## SnO2 (No. 154)
r2SCAN results
remark: doubtful: it includes the strain energy of another functional's geometry
energy relative to the Fd-3m structure: -122.0 meV/atom

## beta-Si3N4
MACE-MPA-0 (machine-learned potential) results
energy relative to the Fd-3m structure: -151.9 meV/atom